Simulation summary

When zinc telluride (ZnTe) (#181) is calculated with r2SCAN+rVV10, the net spin moment is 0.00 μ_B/atom.
When zirconium(IV) silicate (ZrSiO4) (#141) is calculated with PBE0, the net spin moment is 0.00 μ_B/atom.
We ran r2SCAN+U on trigonal manganese pyroantimonate (remark: the magnetic order is undecided) and found that its net spin moment is 0.00 μ_B/atom.
When MgMnTeO6 (P312) is calculated with r2SCAN+U, the net spin moment is 0.00 μ_B/atom.
We ran r2SCAN+rVV10 on TiTeSe2O8 (C2/c) and found that its net spin moment is 0.00 μ_B/atom.
When sodium aurate (NaAuO2) (#14) is calculated with r²SCAN, the net spin moment is 0.00 μ_B/atom.
When GaSiSbTe (#160) is calculated with HSE06+D3, the net spin moment is 0.00 μ_B/atom.
When scrutinyite (plumbic oxide) is calculated with r²SCAN, the net spin moment is 0.00 μ_B/atom.
When MgTi6In (#225) is calculated with PBEsol, the net spin moment is 0.00 μ_B/atom.
We ran r2SCAN+rVV10 on MgSi(BO3)F3 (#146) and found that its net spin moment is 0.00 μ_B/atom.
We ran PBEsol on Sc3Zn2Al6Ge (#47) and found that its net spin moment is 0.00 μ_B/atom.
When SeOClF (#29) is calculated with r2SCAN+D4, the net spin moment is 0.00 μ_B/atom.
When GdTiMoO6 (#26) is calculated with r2SCAN+U (remark: the magnetic order is undecided), the net spin moment is 0.00 μ_B/atom.
We ran HSE06 on Rb7Pd6Se12I (#160) and found that its net spin moment is 0.00 μ_B/atom.
When CuMoO2 (#166) is calculated with r²SCAN, the net spin moment is 0.00 μ_B/atom.
When TaVN2 (#187) is calculated with r²SCAN, the net spin moment is 0.00 μ_B/atom.
We ran r2SCAN+rVV10 on ordered In0.4Al0.6Sb (#36) and found that its net spin moment is 0.00 μ_B/atom.
We ran optB86b-vdW on CsNa8Br (#38) and found that its net spin moment is 0.00 μ_B/atom.
When Cu2Al3 (#164) is calculated with r²SCAN, the net spin moment is 0.00 μ_B/atom.
When SbTe4 (#12) is calculated with rev-vdW-DF2, the net spin moment is 0.00 μ_B/atom.
We ran r²SCAN on Ca2ReAgH6 (#225) and found that its net spin moment is 0.00 μ_B/atom.
We ran r2SCAN0 on Ca5Hg6O11 (Cmcm) and found that its net spin moment is 0.00 μ_B/atom.
We ran r²SCAN on Hf5VC6 (C2/m) and found that its net spin moment is 0.00 μ_B/atom.
We ran r²SCAN on Mo2Be2C3 (#194) and found that its net spin moment is 0.00 μ_B/atom.
When BeAl2SiO6 (#137) is calculated with r²SCAN, the net spin moment is 0.00 μ_B/atom.
When RbB2PO6 (#142) is calculated with r²SCAN, the net spin moment is 0.00 μ_B/atom.
When CsFe3Te3 (#147) is calculated with r2SCAN+rVV10, the net spin moment is 0.00 μ_B/atom.
When K4Ga4Sn12Ge7 (#218) is calculated with r²SCAN, the net spin moment is 0.00 μ_B/atom.
When GeVO4F (#11) is calculated with r2SCAN+rVV10, the net spin moment is 0.00 μ_B/atom.
We ran r²SCAN on Mg6CBi2 (#225) and found that its net spin moment is 0.00 μ_B/atom.
When CdInGaGeN4 (#4) is calculated with r²SCAN, the net spin moment is 0.00 μ_B/atom.
We ran HSE06 on cubic cadmium(II) sulfide (#216) and found that its net spin moment is 0.00 μ_B/atom.